DFT results

PBEsol on rescaled r2SCAN geometries (VASP) gives Li_i at the (0001) single Shockley SF (3,1) in SiC (silicon carbide) (space group #186) (4H polytype, Zhdanov symbol read towards the Si-terminated face, charge state q = +1) (remark: not checked against measurements; uncertain by about 0.005 eV from the potential step across the fault) a ΔE_seg (most stable site in or adjacent to the polar fault vs. the side where the guest is lower in energy, < 0 if bound) of 0.013 eV.
r2SCAN meta-GGA predicts that In on Ta's site at the coherent twin boundary on (112) in Ta (space group Im-3m) (after sliding sideways from the ideal structure) (remark: not checked against measurements) has an E_seg at the site nearest the fault plane, negative for binding of -0.012 eV.
r2SCAN meta-GGA predicts that N-site Sn at an IDB* on the (10-10) plane in GaN (gallium nitride) (space group #186) (in the q = -1 charge state) (remark: not checked against measurements) has an E_seg at the site nearest the fault plane, negative for binding of 0.160 eV and a ΔE_seg (most favorable site near the fault, negative = segregation favored) of -0.016 eV.
HSE06 on r2SCAN geometries predicts that Fe solute atom at an Al lattice site near the I1 SF on (0001) of AlN (aluminum nitride) (space group #186) (in the q = 0 charge state) (remark: not checked against measurements) has an E_seg at the site nearest the fault plane, negative for binding of -0.035 eV and a ΔE_seg (most favorable site near the fault, negative = segregation favored) of -0.046 eV.
rev-vdW-DF2 gives Sb in place of one Rh atom 0.5 Å below the Si-terminated MnP-type RhSi(011) surface (axes b < a < c, Sb relaxes off the site) (remark: this method missed its lab check on pure metals; metastable, as the impurity lies lower away from the site; reference state: a whole plane shifted sideways, so it may depend on the slab's size; reference state: metastable, as a structure with a displaced host atom lies lower) a segregation energy E_seg with respect to the same type of site at a depth of 3.3 Å (negative if this site is favoured) of -2.12 eV.
r2SCAN (VASP) predicts that substitutional Mo on the Al sublattice at an anti-phase boundary on (111) in Al3Sc (scandium trialuminide) (space group #221) (R = 1/2[1-10]) (remark: not checked against measurements) has an E_seg at the site nearest the fault plane, negative for binding of -0.038 eV, a ΔE_seg (most favorable site near the fault, negative = segregation favored) of -1.047 eV and a change in the fault energy per 1% of sites (of the Al sites, estimated for a dilute random solution) of -9.6 mJ/m².
RPBE on r2SCAN geometries predicts that Nb on Ti's site at the coherent twin boundary through the cations on (111) in TiN (space group Fm-3m) (remark: not checked against measurements) has an E_seg at the site nearest the fault plane, negative for binding of -0.480 eV.
r2SCAN (VASP) predicts that Bi_Ge at the (111) extrinsic stacking fault in Ge (germanium) (space group #227) (q = 0, including its carrier, as in heavily doped material) (remark: not checked against measurements) has an E_seg at the site nearest the fault plane, negative for binding of -0.022 eV and a ΔE_seg (most favorable site near the fault, negative = segregation favored) of -0.075 eV.
r2SCAN meta-GGA gives substitutional Ni on the W site at the maximum of the generalized stacking fault energy (GSFE) curve for 1/2[1-11] slip on the (110) plane in W (tungsten) (space group #229) (remark: not checked against measurements; the reference site may not be converged) an E_seg at the site nearest the fault plane, negative for binding of -0.976 eV and a Δγ per 1% of sites (dilute random solution estimate) of -52.9 mJ/m².
r2SCAN meta-GGA gives substitutional Zn on the Pt site at the maximum of the generalized stacking fault energy (GSFE) curve for 1/6[11-2] slip on the (111) plane in Pt (platinum) (space group #225) (remark: not checked against measurements) an E_seg at the site nearest the fault plane, negative for binding of 0.031 eV, a ΔE_seg (most favorable site near the fault, negative = segregation favored) of -0.038 eV and a Δγ per 1% of sites (dilute random solution estimate) of -3.3 mJ/m².
RPBE on rescaled r2SCAN geometries (VASP) predicts that Pb substituting for Al at an intrinsic stacking fault (ISF) on (111) in Al (aluminum) (space group #225) (remark: not checked against measurements) has an E_seg at the site nearest the fault plane, negative for binding of -0.135 eV.
PBEsol on r2SCAN geometries gives substitutional Pt on the Rh site at the maximum of the generalized stacking fault energy (GSFE) curve for 1/6[11-2] slip on the (111) plane in Rh (rhodium) (space group #225) (remark: not checked against measurements) an E_seg at the site nearest the fault plane, negative for binding of -0.056 eV.